gaseous TiCl3(NH2), name: amidotrichlorotitanium; ωB97X-D3(BJ); center-to-ligand d_min(Ti–Cl): 2.177 angstrom; maximum Ti–Cl distance (central atom to ligand): 2.189 angstrom; Ti–N interatomic distance: 1.833 angstrom; smallest Cl–Ti–Cl bond angle: 109 degrees; maximum Cl–Ti–Cl valence angle: 114 degrees; Cl-Ti-N bond angle (min.): 107 degrees
gaseous TiCl4(AsH3); PBE0-D3(BJ); shortest center-to-ligand Ti-Cl distance: 2.184 angstrom; maximum Ti-Cl distance between the central atom and its ligands: 2.200 angstrom; central-atom-to-ligand Ti-As distance: 2.856 angstrom; IAO charge on the central Ti: 1.15 e; atoms-in-molecules (AIM) charge of the central Ti atom: 2.06 e
gaseous TiCl3(StBu); PBE0-D3(BJ); shortest center-to-ligand Ti-Cl distance: 2.170 angstrom; maximum Ti-Cl distance between the central atom and its ligands: 2.185 angstrom; central-atom-to-ligand Ti-S distance: 2.227 angstrom; IAO charge on the central Ti: 1.13 e; atoms-in-molecules (AIM) charge of the central Ti atom: 1.99 e
gaseous TiCl3(O2CH)⁻, doublet, anion of: trichloro(formato)titanium; ωB97X-D3(BJ); center-to-ligand d_min(Ti–Cl): 2.292 angstrom; maximum Ti–Cl distance (central atom to ligand): 2.302 angstrom; center-to-ligand d_min(Ti–O): 2.076 angstrom; maximum Ti–O distance (central atom to ligand): 2.267 angstrom; smallest Cl–Ti–Cl bond angle: 105 degrees; maximum Cl–Ti–Cl valence angle: 111 degrees